Calculations on NbZn2 in Immm, #71 (on the lattice of NbPd2) with DFT-PBEsol (remark: without LO-TO splitting) yield a highest Γ-point phonon frequency of 217 cm-1.
With DFT-r2SCAN, we obtain for RuRhPtAl3 in Amm2, #38 (remark: without LO-TO splitting) a highest Γ-point phonon frequency of 350 cm-1.